{"formula": "SnC2O4(10-1) surface", "sg": "No. 15", "case": "terminated by O over O and C, from the bulk band edges", "xc": "r2SCAN+rVV10", "electron affinity [eV]": 4.27}